monoclinic CdAg2SiTe2Se2(101) surface (C2, #5) / r2SCAN+rVV10 / surface energy: 0.4 J/m2
tetragonal As6S4(112) surface (P-4m2, #115) / r2SCAN+rVV10 / surface energy: 0.1 J/m2
rhombohedral ScSiS3(0001) surface (R-3, #148) / DFT-r2SCAN / surface energy: 0.0 J/m2
monoclinic RhSm2Ca5(40-1) surface (C2/m, #12) / DFT-r2SCAN / surface energy: 0.5 J/m2
monoclinic BiCs3Te3(10-1) surface (C2/c, #15) / r2SCAN+rVV10 / surface energy: 0.2 J/m2
AlGe8As (R3m), (10-17) surface / r2SCAN+rVV10 (remark: may be polar) / surface energy: 1.2 J/m2
orthorhombic In2Cs2Sb2I(107) surface (Immm, #71) / r2SCAN+rVV10 / surface energy: 0.3 J/m2
monoclinic V2NbBi2RbCs2O12(010) surface (C2/c, #15) / DFT-PBEsol / surface energy: 0.3 J/m2
hexagonal TaHfAs2(10-11) surface (P-6m2, #187) / r2SCAN+rVV10 / surface energy: 1.9 J/m2
BaCuGe (P63/mmc), (10-13) surface / DFT-PBEsol / surface energy: 0.7 J/m2
Rb2Ba2Mg7Ga4F24 (P-3m1), (01-13) surface / DFT-r2SCAN / surface energy: 0.5 J/m2
hexagonal Bi2AlIr3(0001) surface (P-62m, #189) / DFT-r2SCAN / surface energy: 0.4 J/m2
triclinic ordered Ta1.25Nb0.75O3(001) surface (P1, #1) / DFT-r2SCAN / surface energy: 1.1 J/m2
Cu2B2Se3S (C2), (11-1) surface / DFT-r2SCAN / surface energy: 0.3 J/m2
rhombohedral MoCuO2(0001) surface (R-3m, #166) / r2SCAN+U / surface energy: 1.6 J/m2
tetragonal RuLa3N5(110) surface (I4/mcm, #140) / r2SCAN+rVV10 / surface energy: 1.3 J/m2
cubic Ga3Mg8BaK3F24(210) surface (Pm-3m, #221) / DFT-r2SCAN (remark: perhaps lowered by a distortion) / surface energy: 0.7 J/m2
triclinic Ga2Hg3Ag2S2Cl6(10-1) surface (P-1, #2) / DFT-r2SCAN / surface energy: 0.1 J/m2
monoclinic NiCoSi(010) surface (C2/m, #12) / DFT-r2SCAN (remark: perhaps lowered by a distortion) / surface energy: 2.1 J/m2
monoclinic ordered Na2PdTe0.5SeS0.5(001) surface (Cm, #8) / r2SCAN+rVV10 / surface energy: 0.3 J/m2
monoclinic YNa3Si6O15(10-1) surface (C2/m, #12) / DFT-r2SCAN / surface energy: 1.0 J/m2
monoclinic Rb5Cu5O12(001) surface (C2/m, #12) / r2SCAN+U / surface energy: 0.2 J/m2
triclinic (C2H6)(CH4)(HCl)2(PCl2F) (P1, #1), (021) face / r2SCAN+rVV10 / surface energy: 0.1 J/m2
trigonal LaBa2As2I(0001) surface (P-3m1, #164) / DFT-r2SCAN / surface energy: 0.3 J/m2